Calculated properties

According to LAK ΔSCF on r2SCAN geometries, an O atom (neighbours Ga at 1.85 Å (which has 4 O), Ga at 1.88 Å (5 O), Ga at 1.93 Å (4 O); 2.61 Å from the defect) at an O vacancy (charge 0; the missing O was bonded to 2 Ga and 1 Zn; nearest metals Ga at 1.4 Å, Zn at 1.7 Å, Ga at 1.8 Å, Zn at 3.3 Å and Ga at 3.5 Å) in amorphous Ga-Zn oxide (Ga:Zn = 2:1) (remark: not checked against measurements; a learned potential made the glass) has an O 1s binding energy relative to the average for oxygen in the defect-free film of 0.03 eV.
At the PBEsol on HSE06 geometries level, B on C's site next to Mg on Si's site in 4H-SiC [P63mc] (4H polytype, charge -2, spin 1/2, on the quasi-cubic site of C and the quasi-cubic site of Si, about C3v symmetry, nucleus: Si with 1 B at 1.89 Å and 3 C at 1.89 to 1.92 Å, 1.89 Å from the atom with the most spin, mean of 3 alike) (remark: the isotropic part lacks core polarization) shows a ²⁹Si Fermi contact term of 20.4 MHz and an anisotropic part b of the silicon-29 hyperfine interaction (where A∥ = a + 2b) of 0.83 MHz.
At the LAK on r2SCAN geometries level, an O atom (bonded to 1 In and 2 Ga; 3.79 Å from the defect) at interstitial H (charge -1; as a hydroxyl; nearest metals Ga at 2.5 Å, In at 2.7 Å, In at 2.8 Å, In at 3.0 Å and Ga at 3.0 Å) in amorphous mixed oxide of indium, gallium and zinc in the atomic proportions 2:3:1 (remark: such values missed their lab check; a learned potential made the glass; it may ionize in a larger cell; metals trap two of the electrons, and in HSE06 such forms are almost never as stable as charge +1) shows a C_Q(¹⁷O) of 3.42 MHz.
At the HSE06 on r2SCAN geometries level, an O atom (bonded to 4 In; 2.85 Å from the defect) at an O vacancy holding one H (charge +1; as H on metal; the missing O was bonded to 3 In and 1 Ga; nearest metals In at 2.0 Å, In at 2.4 Å, Ga at 2.5 Å, In at 2.6 Å and In at 2.8 Å) in amorphous indium-gallium oxide (3:1 In:Ga) (remark: such values missed their lab check; a learned potential made the glass; includes a lasting rearrangement of the glass) shows a C_Q(¹⁷O) of 3.82 MHz.
According to rev-vdW-DF2, the elementary step N2O* → NO* + N* on CH2CHCHCH2-covered Mo(110) with 1.8 preadsorbed CH2CHCHCH2 per nm² (in-plane cell area 1.12 nm²) (remark: the layer has a lower arrangement that the search missed; the layer rearranges into a higher form than its reference, and a lower one may exist) has a d(N–N) at the saddle point for the bond being cleaved of 1.79 Å, a ν‡ (magnitude of the imaginary frequency, fixed slab) of 371 cm-1, a net Bader charge on the adsorbate in the activated complex of -1.80 e and a ZPVE correction to the forward barrier height of -0.03 eV.
At the PBEsol on rescaled r2SCAN geometries level, a freestanding NW (wire axis ∥ [110], D = 0.48 nm) of ZrAl3 [I4/mmm] (Strukturbericht D0₂₃, 6 atoms per translational repeat, stoichiometry Al4Zr2) shows a Fermi-level DOS per atom of 0.716 states/(eV atom).
According to transition-state theory with Eckart tunneling on PW6B95-D3(BJ)//ωB97X-D3(BJ), the gas-phase protolysis SiCl(CH3)3 + CH3SH → Si(CH3)3(SCH3) + HCl (remark: the same calculation in ωB97M-V missed its lab check on rates) has a log10 rate constant (cm3 molecule-1 s-1, 100 °C, high-P limit) of -33.6, a log10 rate constant (cm3 molecule-1 s-1, 200 °C, high-P limit) of -29.6, a log10 rate constant (cm3 molecule-1 s-1, 300 °C, high-P limit) of -27.0 and a log10 rate constant (cm3 molecule-1 s-1, 400 °C, high-P limit) of -25.1.
According to r2SCAN ΔSCF on r2SCAN+rVV10 geometries, a surface O atom (bonded to O and 2 In; 1.2 Å below the adsorbate-free surface's top heavy atom) beside reacted F2 (split into 2 × F (on In)) on bare bixbyite In2O3(111) (coverage 0.56 per nm²) (remark: its lab check passed, but had no case like this; other products may be lower) has an initial-state contribution to the O 1s core-level shift relative to the substrate peak of 2.06 eV.
At the r2SCAN+rVV10 level, polar orthorhombic (Pca21) HfO2 with Al on 3.12% of the cation sites and H on 1.56% of the anion sites (stress-free, one quasi-random Hf31AlO63H cell) shows an effective coordination number of aluminum of 5.8, a mean interatomic distance from Al to its bonded neighbors of 1.954 Å, an effective coordination number of hafnium of 6.7, a mean interatomic distance from Hf to its bonded neighbors of 2.126 Å, an effective coordination number of oxygen of 3.4 and a mean interatomic distance from O to its bonded neighbors of 2.120 Å.
According to r2SCAN+rVV10, the Bi_4 cluster on a 1T-PtSe2 monolayer (most stable 3D or vertical isomer) has a minimum intra-cluster Bi-Bi bond length of 2.99 Å, a min. distance to a surface selenium atom of 3.64 Å, a Q_Bader of the cluster of 0.24 e, a net Hirshfeld spin moment of the cluster of 0.0 μB and a cluster–support adhesion energy, E_adh (gas-phase cluster fixed in the adsorbed geometry as reference, positive for binding) of 0.79 eV.
At the r2SCAN on HSE06 geometries level, a Na-on-In substitution in InP (charge -1, spin 1/2, about C3v symmetry, nucleus: In with 4 P at 2.55 to 2.56 Å, 4.52 Å from the atom with the most spin, mean of 3 alike) shows a net spin within the atom's Voronoi cell of -0.002 electrons.
According to r2SCAN+rVV10 on rev-vdW-DF2 geometries, an ordered monolayer of the phosphonic acid C6H6F9O3P (R-PO(OH)2 → RPO3H* + ½ H2, R = 1H,1H,2H,2H-perfluorohexyl) on pristine (111) facet of Rh (molecules packed at 2.3 per nm², 1 to a cell) (remark: this kind of calculation missed its lab check; such changes were mostly too negative) has a coating-induced work function change of -0.49 eV.